cubic LiCl(100) on a triclinic Ca2V2O7(101) substrate; r²SCAN+rVV10; work of separation W_sep 0.425 J m⁻²; d_min (film–substrate) 1.89 angstrom; dipole potential step across the interface 0.00692 eV
MoS2/WTeS van der Waals heterostructure; r²SCAN+rVV10 with HSE06 band edges; conduction band offset ΔE_c (positive if lower in WTeS) 0.219 eV
Ir(111) on HfSiO4(101) (zircon structure); r²SCAN+rVV10 (remark: this method failed a lab check: a work of adhesion's change between two substrates); work of separation W_sep 1.17 J m⁻²; work of adhesion W_ad (at most 2γ_metal) 1.17 J m⁻²; contact angle θ 127 °
δ-Cr, partner: Zn(0001), face: (1 0 0); PBEsol; PBEsol work of adhesion W_ad of the interface with Zn(0001) 3.39 J m⁻²; wetting ratio with the zinc (0001) surface calculated using the PBEsol functional 3.51
Im-3m Mo(111) on P63/mmc BN(0001); r²SCAN+rVV10 (remark: this method failed a lab check: work of separation); work of separation W_sep 0.445 J m⁻²
In2AsP(110) with a NiSi2 overlayer; r²SCAN; specific interfacial energy 0.962 J m⁻²
Pm-3m RuAl(100) on P4/nmm ThOS(001); r²SCAN+rVV10 with HSE06 band edges (remark: this method failed a lab check: a barrier's change between two metals on one substrate); electron Schottky barrier -0.0542 eV; hole Schottky barrier 1.90 eV
cubic MgAl2O4(110)/mullite-type Bi2Al4O9(100) heterojunction; r²SCAN+rVV10 with HSE06 band edges; valence band offset ΔE_v (positive if lower in Bi2Al4O9) -1.37 eV; conduction band offset ΔE_c (positive if lower in Bi2Al4O9) 2.04 eV